We ran rev-vdW-DF2//r2SCAN+rVV10 on HCHO adsorbed on amorphous SiO2 with 4.1 OH per nm² (coverage 0.69 per nm², reacted: its O on 1 Si, its C on 1 O, inserted into a surface bond, and in the surface 1 Si-O bond opened) (remark: the same calculation in r2SCAN+rVV10 missed its lab check; one small patch, and a learned potential made the glass; the surface is metastable, as it has a lower form; other products may be lower) and found that its adsorption energy of the reacted state relative to the gas-phase molecule (negative if exothermic) is -1.49 eV.

When a Si dangling bond (backed by three Si, a centre of the Pb family) with added H near the interface of SiO2 on Si(110) (0.9 Å into the Si from interface 2) is calculated with HISS (remark: one site in one model; a lower structure may be missing; the same calculation in HSE06 missed its lab check), the passivation energy E_pass vs. molecular H2 (EF = Ev + Eg/2 of Si, exothermic if negative) is -1.11 eV.

We ran PBEsol ΔSCF on r2SCAN+rVV10 geometries on an O atom (in C5HF6O2, which has no bond to the surface; bonded to C; accepting an H bond from N; one of 2 alike) of reacted hexafluoroacetylacetone (enol) (split into C5HF6O2 (with no bond to the surface) and H (on N)) on β-Si3N4(0001) with 6.0 NH2 and 6.0 NH per nm² (coverage 0.67 per nm²) (remark: not checked against measurements; other products may be lower) and found that its core-level O 1s binding-energy shift (relative to O bonded to C in gaseous Hhfac) is -3.76 eV.

When the gas-phase reaction GaMe3(NH3) → GaMe3 + NH3 is calculated with a collision-limit estimate on CCSD(T)//PBE0-D3(BJ) (remark: not checked against measurements), the maximum possible log10 k∞ at 200 °C, k∞ in s⁻¹ is 9.9, the maximum possible log10 k∞ at 300 °C, k∞ in s⁻¹ is 11.1 and the maximum possible log10 k∞ at 400 °C, k∞ in s⁻¹ is 11.9.

When the aqueous cleavage of the Sn-O bond of Sn(OH)3-OSn(OH)3 (a cluster model of SnO2) by HF (2 further explicit waters, etchant at 1 mol/L, a path on which the metal first binds the new group) is calculated with ωB97M-V/C-PCM//B3LYP-D4 (remark: this method missed its lab check; the change with temperature is unreliable; the metal has fewer neighbors than in many solids, so may react far more easily than its film; the metal may hold too few waters; ωB97M-V's barriers on metals are below measured ones; forms with a further bridge, which can be much lower, were left out), the log10 of the per-bond transition state theory rate in s⁻¹ at 80 °C in 1 M etchant is 5.8.

When the reaction CH3NH2* → CH3* + NH2* on Ru(0001) is calculated with RPBE//rev-vdW-DF2, the activation energy from the adsorbed reactant is 2.17 eV and the apparent activation barrier, referenced to the gas-phase reactant is 1.54 eV.

When carbon incorporated on the oxygen sublattice in cassiterite (SnO2) (charge +4, C relaxed off the site, like an interstitial beside a vacancy, no free-carrier scattering, 1e20 defects/cm³, averaged over directions) is calculated with HSE06 (partly with r2SCAN force constants) + T-matrix and Boltzmann transport (remark: the same calculation in r2SCAN missed its lab check on dopants that give free carriers; the defect's scattering is probably a little low; rough, as a distortion around the defect is nearly unstable), the phononic thermal conductivity kph at 200 K is 24.1 W/(m K), the phononic thermal conductivity kph at 400 K is 15.7 W/(m K) and the phononic thermal conductivity kph at 600 K is 11.9 W/(m K).

When the Σ5 (310)[001] symmetric tilt grain boundary in rock-salt HfN is calculated with r2SCAN meta-GGA (remark: not checked against measurements; a lower structure may exist), the grain boundary energy is 1.673 J/m2 and the ΔV/A is 0.76 Å.